{"formula": "F on O's site in amorphous InGaZnO4", "case": "at an O site originally bonded to Ga at 1.82 Å, In at 2.10 Å, In at 2.11 Å", "xc": "HSE06 (relaxed in HSE06)", "remark": "a learned potential made the glass; not checked against measurements; one site in one model", "reaction energy for filling the oxygen vacancy with ½F2 (charge state 0 → +1, Fermi level at the CBM, negative if favorable) [eV]": -4.65, "reaction energy for filling the oxygen vacancy with ½F2 (charge state +2 → +1, Fermi level at the CBM, negative if favorable) [eV]": -5.01}